monoclinic HfO2 (space group P21/c), Ca on Hf's site next to Ti on Hf's site, charge -2 | DFT-r2SCAN | q_Bader(Hf) for one atom 3.1 Å from the defect center: 2.64 e | q_Bader(O) for one atom 3.1 Å from the defect center: -1.29 e | O Bader charge (mean of 2 atoms, 3.2 Å from defect centre): -1.33 e | q_Bader(O) for one atom 3.6 Å from the defect center: -1.34 e | q_Bader(O) for one atom 3.9 Å from the defect center: -1.35 e | q_Bader(O) for one atom 4.1 Å from the defect center: -1.34 e